DFT results

With r²SCAN+rVV10, we obtain for scheelite-type NH4ReO4 an electron density of states mass of 3.7 m_e, an effective density of conduction states at 300 K of 1.8e+20 per cm³, a distance to the next conduction band of 0.07 eV, a hole mass of 11 m_e, a hole density of states mass of 20 m_e and an effective density of valence states at 300 K of 2.2e+21 per cm³.
Calculations on Fr2NaCmI6 (Fm-3m) with r²SCAN+rVV10 yield an electron density of states mass of 16 m_e, an effective density of conduction states at 300 K of 1.6e+21 per cm³, a distance to the next conduction band of its spin of 0.09 eV, a distance to the conduction bottom of the other spin of 0.73 eV, a hole mass of 1.5 m_e and a hole density of states mass of 5.6 m_e.
With r²SCAN+rVV10, we obtain for LaCe3O4Br4 (Amm2, #38) an electron density of states mass of 1.4 m_e, an effective density of conduction states at 300 K of 4e+19 per cm³, a distance to the next conduction band of its spin of 0.12 eV, a distance to the conduction bottom of the other spin of 0.51 eV, a hole density of states mass of 14 m_e and an effective density of valence states at 300 K of 1.4e+21 per cm³.
With r²SCAN+rVV10, we obtain for C5H8N2S (Cmcm) an electron density of states mass of 1.6 m_e, an effective density of conduction states at 300 K of 4.9e+19 per cm³, a distance to the next conduction band of 0.64 eV, a hole mass of 2.0 m_e, a hole density of states mass of 2.2 m_e and an effective density of valence states at 300 K of 7.9e+19 per cm³.
Calculations on RbNpGeO5 (C2/c, #15) with DFT (r2SCAN) yield an electron density of states mass of 5.3 m_e, an effective density of conduction states at 300 K of 3.1e+20 per cm³, a distance to the next conduction band of its spin of 0.00 eV, a hole mass of 23 m_e, a hole density of states mass of 14 m_e and an effective density of valence states at 300 K of 1.3e+21 per cm³.
Calculations on CaFe3Si2O8(OH) (P21/c) with r²SCAN+U yield an electron density of states mass of 11 m_e, an effective density of conduction states at 300 K of 9.8e+20 per cm³, a distance to the next conduction band of its spin of 0.00 eV, a hole mass of 6.9 m_e, a hole density of states mass of 12 m_e and an effective density of valence states at 300 K of 1.1e+21 per cm³.
With r²SCAN+rVV10, we obtain for HfHCl3 (Ima2, #46) an electron density of states mass of 2.1 m_e, an effective density of conduction states at 300 K of 7.5e+19 per cm³, a distance to the next conduction band of 0.15 eV, a hole mass of 4.0 m_e, a hole density of states mass of 9.6 m_e and an effective density of valence states at 300 K of 7.4e+20 per cm³.
Calculations on TlSr2YCl8 (P2/m, #10) with r²SCAN+rVV10 yield an electron density of states mass of 14 m_e, an effective density of conduction states at 300 K of 1.3e+21 per cm³, a distance to the next conduction band of 0.00 eV, a hole mass of 1.4 m_e, a hole density of states mass of 2.7 m_e and an effective density of valence states at 300 K of 1.1e+20 per cm³.
Calculations on DyCuS2 (Pnma, #62) with DFT (r2SCAN) yield an electron density of states mass of 2.3 m_e, an effective density of conduction states at 300 K of 8.5e+19 per cm³, a distance to the next conduction band of 0.00 eV, a hole mass of 1.1 m_e, a hole density of states mass of 1.1 m_e and an effective density of valence states at 300 K of 3e+19 per cm³.
Calculations on LiH (Fm-3m, #225) with DFT (r2SCAN) yield an electron density of states mass of 1.0 m_e, an effective density of conduction states at 300 K of 2.7e+19 per cm³, a hole mass of 0.50 m_e, a hole density of states mass of 3.0 m_e and an effective density of valence states at 300 K of 1.3e+20 per cm³.
Calculations on Li8CeSe6 (R-3, #148) with DFT (r2SCAN) yield an electron density of states mass of 39 m_e, an effective density of conduction states at 300 K of 6.2e+21 per cm³, a distance to the next conduction band of 0.14 eV, a hole mass of 2.6 m_e, a hole density of states mass of 5.5 m_e and an effective density of valence states at 300 K of 3.3e+20 per cm³.
With r²SCAN+rVV10, we obtain for Cs8As2Te (Immm) an electron density of states mass of 0.36 m_e, an effective density of conduction states at 300 K of 5.4e+18 per cm³, a distance to the next conduction band of 0.83 eV, a hole mass of 2.1 m_e, a hole density of states mass of 3.4 m_e and an effective density of valence states at 300 K of 1.6e+20 per cm³.
With DFT (r2SCAN), we obtain for LiMoS2 (P-1, #2) an electron density of states mass of 3.0 m_e, an effective density of conduction states at 300 K of 1.3e+20 per cm³, a distance to the next conduction band of 0.12 eV, a hole mass of 5.0 m_e, a hole density of states mass of 9.4 m_e and an effective density of valence states at 300 K of 7.2e+20 per cm³.
Calculations on Zn3In2S6 (P3m1, #156) with r²SCAN+rVV10 yield an electron density of states mass of 0.18 m_e, an effective density of conduction states at 300 K of 1.9e+18 per cm³, a distance to the next conduction band of 0.66 eV, a hole mass of 0.91 m_e, a hole density of states mass of 2.0 m_e and an effective density of valence states at 300 K of 7e+19 per cm³.
With r²SCAN+U+rVV10, we obtain for MgMnIn2Br6 (P-1, #2) an electron density of states mass of 0.44 m_e, an effective density of conduction states at 300 K of 7.2e+18 per cm³, a distance to the next conduction band of its spin of 0.22 eV, a hole mass of 2.2 m_e, a hole density of states mass of 4.0 m_e and an effective density of valence states at 300 K of 2e+20 per cm³.
With DFT (r2SCAN), we obtain for Lu5As2O10Cl (C2/m) an electron density of states mass of 1.9 m_e, an effective density of conduction states at 300 K of 6.7e+19 per cm³, a distance to the next conduction band of 0.53 eV, a hole mass of 3.2 m_e, a hole density of states mass of 6.1 m_e and an effective density of valence states at 300 K of 3.8e+20 per cm³.